DFT (r2SCAN) run on CoNi6Cu (space group P4/mmm) finished: density of states N(E) averaged over approximately E_F ± 0.2 eV = 0.892 states/eV per atom, spin polarization near the Fermi level = -65.86 %, largest local spin magnetic moment μ_spin = 2.015 μ_B
DFT (PBEsol) run on Li2NiIn (space group F-43m), (111) in-plane biaxial strain of -2.4% finished: density of states N(E) averaged over approximately E_F ± 0.2 eV = 0.446 states/eV per atom, average Fermi velocity = 6.981 10⁵ m/s, strain energy E_s = 8.095 meV/atom, average in-plane stress (tensile positive) = -3.683 GPa